{"compound": "orthorhombic Pb4 S1 Se4 Sr1", "space_group": "Immm, orthorhombic", "method": "DFT (PBEsol)", "hole effective mass (harmonic mean over directions) [m₀]": 0.164}
{"compound": "orthorhombic Hf1 N8 O4 Zr7", "space_group": "Imm2, orthorhombic", "method": "hybrid DFT (HSE06)", "cell parameter a [Å]": 5.653, "b [Å]": 11.30, "lattice constant c [Å]": 11.00, "mass density [g/cm^3]": 4.693, "mean nearest-neighbor separation [Å]": 2.030}
{"compound": "InYPo2", "space_group": "R-3m", "method": "DFT (r2SCAN)", "computed Eg^dir [eV]": 0.790}
{"compound": "orthorhombic Co2 Fe1 Ni2 Pt1", "space_group": "Amm2, orthorhombic", "system": "Amm2 site ordering, fraction of unlike pairs = 57%", "method": "EAM (force field)", "energy relative to the Cm ordering [meV per atom]": -0.154}
{"compound": "monoclinic Co1 F6 Ga1 In1", "space_group": "C2, monoclinic", "method": "hybrid DFT (HSE06)", "E_form [eV per atom]": -2.48}
{"compound": "tetragonal Ca4 S1 Sb2", "space_group": "I4/mmm, tetragonal", "method": "hybrid DFT (HSE06)", "computed Eg [eV]": 1.46}
{"compound": "monoclinic C7H4Br2O", "space_group": "P21/m, monoclinic", "method": "HSE06+D3", "computed Eg^dir [eV]": 3.105}
{"compound": "Mg2Sc2Co", "space_group": "I4/mmm", "method": "PET-OMat-S (machine-learned potential)", "C44 [GPa]": 43.00, "Poisson's ratio (Hill)": 0.256, "polycrystalline longitudinal sound velocity [km s⁻¹]": 5.349, "aggregate shear-wave velocity VS [km s⁻¹]": 3.065, "Debye temperature derived from elastic moduli [K]": 372.3}
{"compound": "orthorhombic indium gallium zinc oxide (ZnInGaO4)", "space_group": "Imma, orthorhombic", "method": "hybrid DFT (HSE06)", "E_form [eV per atom]": -1.73}
{"compound": "trigonal In1 S3 Sb1", "space_group": "P3m1, trigonal", "method": "rVV10", "C33 [GPa]": 47.42, "C44 [GPa]": 10.33, "Poisson's ratio (Hill)": 0.349}
{"compound": "monoclinic Al1 Lu2 O6 Sc1", "space_group": "C2/m, monoclinic", "system": "uniaxial strain ∥ [010]: -3%", "method": "DFT (r2SCAN)", "hole effective mass (harmonic mean over directions) [m₀]": 1.171, "strain energy Es [meV per atom]": 8.610, "tension-positive uniaxial stress [GPa]": -8.418}
{"compound": "monoclinic Ge1 Se2 Sn1 Y4", "space_group": "P2/m, monoclinic", "method": "DFT (r2SCAN)", "E_form [eV per atom]": -1.54}